Computed values

crystal & space group & theory & remark & mean atomic volume [Å³ per atom] \\
\hline
CoNi3Ag2Sb8 & Cm & DFT (PBEsol) & - & 20.6 \\
monoclinic Ga2Al3N3As2 & No. 5 & DFT (PBEsol) & - & 14.7 \\
orthorhombic intermetallic VCr & No. 74 & r2SCAN meta-GGA & - & 12.2 \\
triclinic La6CN2 & No. 2 & MACE-MPA-0 (machine-learned potential) & doubtful & 26.6 \\
orthorhombic intermetallic Ca3Pd2Au & No. 65 & DFT (PBEsol) & - & 21.5 \\
HfNiAl & P-62m & DFT (PBEsol) & - & 15.2 \\
trigonal RuPbTeO6 & No. 149 & DFT (PBEsol) & - & 14.1 \\
trigonal ordered Cs1.5Rb0.5K0.5Na0.5As & No. 156 & DFT (PBEsol) & - & 39.8 \\
monoclinic ordered BeSnP0.5As1.5 & No. 5 & HSE06 hybrid DFT & - & 21.4 \\
tetragonal intermetallic Ca2Rh & No. 140 & PET-MAD-S 1.6 (machine-learned potential) & - & 25.7 \\
rhombohedral ordered Sc0.2In0.6Ga0.2N & No. 160 & HSE06 hybrid DFT & - & 14.4 \\
cubic intermetallic GaPt3Ag12 & No. 229 & PET-MAD-S 1.6 (machine-learned potential) & - & 16.8 \\